First-principles data

crystal, space group, method, ωp [eV], "vF,rms [×10⁵ m/s]", bulk resistivity × electron mean free path [×10⁻¹⁶ Ω m²]
cubic MnZn6, Fm-3m, r2SCAN, 4.39, 7.67, 20.9